Calculated properties

Task: estimate the r²SCAN result for YBe4Al4P8 [P-3m1].
Answer: net spin moment 0.00 μ_B/atom